| compound | method | Stark dipole [D] |
|---|---|---|
| C_B(0,0) C_B(0,1) C_B(1,1) C_B(1,2) C_N(0,0) C_N(0,1) C_N(1,1) C_N(1,2) defect complex in hBN at strain ε = (+1%, +1%) | r²SCAN Berry phase and orbital centroids | 5.12 |